a mean-field microkinetic model on optB88-vdW//rev-vdW-DF2 (worse than guessing on published processes) run on thermal ALD of Ru on Ru(0001) from Ru(Me-amd)2(CO)2, then AlH3(N(CH3)3), doses: 10 Pa for 2 s then 100 Pa for 10 s, with 5 s purges, Me-amd: N,N'-dimethylacetamidinate (remark: this model missed its lab check; the model has no sink for the precursor's carbon, so any that stays limits growth; the cycles deposit an excess of the co-reactant's metal, with solid AlN favoured; the co-reactant alone keeps depositing its own metal) finished: net per-cycle Ru growth at 100 °C = 0.030 atoms/nm², net per-cycle Ru growth at 200 °C = 0.017 atoms/nm²